Computed values

Within HSE06 ΔSCF on r²SCAN+rVV10 geometries, a Hf atom (in a molecule with no bond to the surface; bonded to 2 Cl and 10 C) of intact adsorbed HfCp2Cl2 on α-cristobalite SiO₂(101) with 4.9 Q³ silanols/nm² (coverage 0.61 per nm²) (remark: its lab check passed, but had no case like this; its calibration, in a metal, may not carry over; less sure for a transition metal in a compound) is found to have a Hf 4f7/2 core-level binding energy (CLBE, from the surface's pre-adsorption vacuum level, aligned to one measured peak) of 22.15 eV.
Within PBEsol ΔSCF on r²SCAN+rVV10 geometries, a Hf atom (bonded to 4 N, and to N of the surface) of intact adsorbed Hf(NEtMe)4 on pristine TiN(100) (coverage 0.56 per nm²) (remark: its lab check passed, but had no case like this; its calibration, in a metal, may not carry over; less sure for a transition metal in a compound) is found to have a BE(Hf 4f7/2) relative to the Fermi edge with single-line experimental calibration of 15.82 eV.
A surface Hf atom (bonded to 6 O, and to F of the adsorbate; 3.3 Å below the adsorbate-free surface's top heavy atom) beside intact adsorbed CH3F on a-HfO₂ with OH coverage of 6.7 nm⁻² (coverage 0.84 per nm²) was studied in PBEsol ΔSCF on r²SCAN+rVV10 geometries (remark: its lab check passed, but had no case like this; one small patch, and a learned potential made the glass; its calibration, in a metal, may not carry over; less sure for a transition metal in a compound), where its Hf 4f7/2 core-level binding energy (CLBE, from the surface's pre-adsorption vacuum level, aligned to one measured peak) equals 20.50 eV.
A Hf atom (in C6H18HfN3; bonded to 3 N, and to Ge of the surface) of the adsorbed product of the step Ge-H* + Hf(NMe2)4 → Ge-Hf(NMe2)3* + HNMe2 on H/Ge(111) (1 ML, one H on each top Ge) (coverage 0.80 per nm²) was studied in PBEsol ΔSCF on r²SCAN+rVV10 geometries (remark: its lab check passed, but had no case like this; its calibration, in a metal, may not carry over; the product may have lower forms; less sure, as electrons probably drifted into a level that the hole pulls down; less sure for a transition metal in a compound), where its Hf 4f7/2 core-level binding energy (CLBE, from the surface's pre-adsorption vacuum level, aligned to one measured peak) equals 19.95 eV.
A Hf atom (bonded to 4 N, and to 2 Al of the surface) of intact adsorbed Hf(NEtMe)4 on clean (111) surface of aluminum (coverage 0.69 per nm²) was studied in PBEsol ΔSCF on r²SCAN+rVV10 geometries (remark: its lab check passed, but had no case like this; its calibration, in a metal, may not carry over; less sure for a transition metal in a compound), where its BE(Hf 4f7/2) relative to the Fermi edge with single-line experimental calibration equals 15.67 eV.
Within PBEsol ΔSCF on r²SCAN+rVV10 geometries, a Hf atom (in C8H23HfN4; bonded to 4 N, and to C of the surface) of reacted Hf(NMe2)4 (split into C8H23HfN4 (on C) and H (on C)) on bare diamond(100), with symmetric dimers (2×1) (coverage 0.99 per nm²) (remark: its lab check passed, but had no case like this; its calibration, in a metal, may not carry over; other products may be lower; less sure for a transition metal in a compound) is found to have a Hf 4f7/2 core-level binding energy (CLBE, from the surface's pre-adsorption vacuum level, aligned to one measured peak) of 20.36 eV.
A Hf atom (bonded to 4 N, and to As of the surface) of intact adsorbed Hf(NMe2)4 on pristine GaAs(110) (coverage 0.74 per nm²) was studied in HSE06 ΔSCF on r²SCAN+rVV10 geometries (remark: its lab check passed, but had no case like this; its calibration, in a metal, may not carry over; less sure for a transition metal in a compound), where its Hf 4f7/2 core-level binding energy (CLBE, from the surface's pre-adsorption vacuum level, aligned to one measured peak) equals 20.95 eV.
A Hf atom (in C9H24HfN3; bonded to 3 N, and to 2 N of the surface) of reacted Hf(NEtMe)4 (split into C9H24HfN3 (on Al and N) and C3H8N (on Al)) on bare AlN(10-10) (coverage 0.59 per nm²) was studied in r²SCAN ΔSCF on r²SCAN+rVV10 geometries (remark: its lab check passed, but had no case like this; its calibration, in a metal, may not carry over; other products may be lower; less sure for a transition metal in a compound), where its Hf 4f7/2 core-level binding energy (CLBE, from the surface's pre-adsorption vacuum level, aligned to one measured peak) equals 21.29 eV.